orthorhombic Li2PdSe2 (Cmc2_1, No. 36) by rev-vdW-DF2 => CBM effective mass 0.49 mₑ